DFT results

According to MACE-MPA-0 (machine-learned potential), Cr substituting for Mo (next to 4 Mo and 4 Nb) in Nb2WMo4 in R3m (1 in 16) has a substitution energy of 0.28 eV.

According to WC, vanadium incorporated on the Sn sublattice in chalcopyrite zinc tin diphosphide (1 in 8) (remark: doubtful: it includes the strain energy of another functional's geometry) has a substitution energy of 0.63 eV.

At the HSE level, Si incorporated on the Ga sublattice (site 2 of 4) in orthorhombic indium gallium aluminum phosphide InGa4AlP6 in Pmm2 (1 in 8) (remark: doubtful: it includes the strain energy of another functional's geometry) shows a substitution energy of 1.80 eV.

At the GGA-PBEsol level, Bi incorporated on the La sublattice in monoclinic lanthanum orthoantimonate (LaSbO4) in C2/c (1 in 8) shows a substitution energy of 5.88 eV.

According to optB88-vdW, Rh substituting for Cu (site 1 of 2) in kesterite Cu2ZnGeS4 in I-4 (1 in 10) (remark: doubtful: it includes the strain energy of another functional's geometry) has a substitution energy of 1.69 eV.

According to PET-OMat-S (machine-learned potential), Cl incorporated on the S sublattice (4-fold site) in hexagonal trivanadium tetrasulfide (V3S4) in P63/m (1 in 16) has a substitution energy of 0.25 eV.

According to HSE, Bi incorporated on the Sn sublattice (site 1 of 2) in tetragonal intermetallic Pd12AgSn3 in P4/mmm (1 in 6) has a substitution energy of 0.82 eV.

At the TM level, Nb incorporated on the W sublattice in tetragonal intermetallic Ta3W2 in I4/mmm (1 in 10) (remark: doubtful: it includes the strain energy of another functional's geometry) shows a substitution energy of 0.25 eV.

According to MACE-MPA-0 (machine-learned potential), Sc incorporated on the Ta sublattice (site 1 of 2) in orthorhombic intermetallic Ta3Mo13 in Amm2 (1 in 6) has a substitution energy of 0.82 eV.

At the r2SCAN+rVV10 level, Cl substituting for S (next to 1 Bi and 2 In) in Bi2InS4I in C2/m (1 in 24) (remark: doubtful: it includes the strain energy of another functional's geometry) shows a substitution energy of 0.18 eV.

According to GGA-PBEsol, Mg substituting for Al (site 1 of 3) in GaAl5As4Sb2 in P2 (1 in 10) has a substitution energy of 0.48 eV.

At the AM05 level, W incorporated on the Nb sublattice in rhombohedral chromium tantalum niobium carbide CrTa2NbC4 in R3m (1 in 4) (remark: doubtful: it includes the strain energy of another functional's geometry) shows a substitution energy of 1.48 eV.

According to GGA-PBEsol, Al substituting for Hf in rock-salt HfN in Fm-3m (1 in 16) (remark: doubtful) has a substitution energy of 2.17 eV.

At the r²SCAN level, S incorporated on the Br sublattice (next to 2 Be) in orthorhombic cesium beryllium bromide CsBeBr3 in Cmc21 (1 in 18) shows a substitution energy of 2.00 eV.

According to r²SCAN, F incorporated on the O sublattice in tetragonal Cs2MoOBr5 in I4mm (1 in 4) has a substitution energy of -0.55 eV.

According to GGA-PBEsol, In incorporated on the Cd sublattice in chalcopyrite cadmium germanium diarsenide (1 in 10) (remark: doubtful) has a substitution energy of 0.30 eV.